{"compound": "VSn2TaTe5Se3", "space_group": "Pm", "method": "vdW-DF-cx", "D(E) averaged from about 0.4 eV below to about 0.4 eV above EF [states/eV per atom]": 0.504}
{"compound": "NbW3S3Se5", "space_group": "Pm", "method": "r²SCAN+SOC", "D(E) averaged from about 0.4 eV below to about 0.4 eV above EF [states/eV per atom]": 0.240}
{"compound": "In4Ga2P3Sb3", "space_group": "P1", "system": "neutral missing Ga atom (next to 3 P and 1 Sb), 36-atom supercell", "method": "SOGGA", "D(E) averaged from about 0.4 eV below to about 0.4 eV above EF [states/eV per atom]": 0.158}
{"compound": "Mg3AgIn12", "space_group": "P4/mmm", "method": "WC", "D(E) averaged from about 0.4 eV below to about 0.4 eV above EF [states/eV per atom]": 0.401}
{"compound": "CaNi3O4", "space_group": "Pm-3n", "system": "neutral missing Ni atom, 32-atom supercell", "method": "r²SCAN", "D(E) averaged from about 0.4 eV below to about 0.4 eV above EF [states/eV per atom]": 0.183, "spin polarisation in the vicinity of the Fermi level [%]": -27.36, "total spin magnetic moment of the cell [Bohr magnetons]": 3.784, "highest spin moment of any atom [Bohr magnetons]": 1.146}
{"compound": "SrMgPt2Zn", "space_group": "I-4m2", "method": "GGA-PBEsol", "D(E) averaged from about 0.4 eV below to about 0.4 eV above EF [states/eV per atom]": 0.352}
{"compound": "IrPdGe2", "space_group": "Pmn2_1", "system": "neutral Ge antisite on the Pd site, 32-atom supercell", "method": "r²SCAN", "D(E) averaged from about 0.4 eV below to about 0.4 eV above EF [states/eV per atom]": 0.259}
{"compound": "La6AuGa", "space_group": "C2/m", "system": "Ge on the Ga site, site fraction 1/4", "method": "HISS", "D(E) averaged from about 0.4 eV below to about 0.4 eV above EF [states/eV per atom]": 0.737}
{"compound": "Ba2MgCu3Sb4", "space_group": "C222", "system": "Li on the Cu site (4-fold site), site fraction 1/9", "method": "GGA-PBEsol", "D(E) averaged from about 0.4 eV below to about 0.4 eV above EF [states/eV per atom]": 0.151}
{"compound": "MgRh4Al3", "space_group": "P4/mmm", "system": "neutral He interstitial, 32-atom cell", "method": "GGA-PBEsol", "D(E) averaged from about 0.4 eV below to about 0.4 eV above EF [states/eV per atom]": 0.203}
{"compound": "Ca2Ga2Al5", "space_group": "P4/mmm", "system": "neutral missing Al atom (12-fold site), 36-atom supercell", "method": "r²SCAN", "D(E) averaged from about 0.4 eV below to about 0.4 eV above EF [states/eV per atom]": 0.316}
{"compound": "CrHfCN", "space_group": "P4/mmm", "system": "W substituting for Hf, 1 in 8", "method": "GGA-PBEsol", "D(E) averaged from about 0.4 eV below to about 0.4 eV above EF [states/eV per atom]": 0.347, "total spin magnetic moment of the cell [Bohr magnetons]": 0.000, "highest spin moment of any atom [Bohr magnetons]": 2.237}
{"compound": "La9In3N2", "space_group": "P-3m1", "system": "neutral interstitial La, 28-atom supercell", "method": "r²SCAN", "D(E) averaged from about 0.4 eV below to about 0.4 eV above EF [states/eV per atom]": 0.841}
{"compound": "Nb3Mo3PbGe", "space_group": "R3", "method": "HSE12", "D(E) averaged from about 0.4 eV below to about 0.4 eV above EF [states/eV per atom]": 0.309}
{"compound": "Ir2CuZn5", "space_group": "I4/mmm", "system": "Pd substituting for Ir, 1 in 8", "method": "r²SCAN+D3(BJ)-ATM+SOC", "D(E) averaged from about 0.4 eV below to about 0.4 eV above EF [states/eV per atom]": 0.334}
{"compound": "Pt3In2", "space_group": "P6_3/mmc", "system": "Sr on the In site (site 1 of 3), site fraction 1/16", "method": "GGA-PBEsol", "D(E) averaged from about 0.4 eV below to about 0.4 eV above EF [states/eV per atom]": 0.257}